| crystal | symmetry | theory | magnetic moment per atom [Bohr magnetons per atom] |
|---|---|---|---|
| MnFeNi2 | Pmm2 | DFT-PBEsol | 1.21 |
| RbKVO3 | Cmcm | PBE+U | 0.17 |